Computed values

formula & case & method & remark & electric quadrupole interaction constant eQV_zz/h of O-17 [MHz] & atomic spin population (Voronoi partitioning) [electrons] \\
\hline
alpha-quartz silicon(IV) oxide & carbon substituting for oxygen neighboring interstitial fluorine (C_{O}–F_{i}), charge 0, spin 1/2, about C1 symmetry, nucleus: O with 2 Si at 1.61 Å, 2.86 Å from the atom with the most spin & r2SCAN on HSE06 geometries & - & -4.80 & 0.020 \\
monoclinic hafnium(IV) oxide & nitrogen substituting for oxygen neighboring silicon substituting for hafnium (N_{O}–Si_{Hf}), charge 0, spin 1/2, on the O site with 4 Hf at a mean 2.20 Å, about C1 symmetry, nucleus: O with 3 Hf at 2.06 to 2.15 Å, 2.39 Å from the atom with the most spin & r2SCAN on HSE06 geometries & this charge is never the stable one & -1.31 & 0.158 \\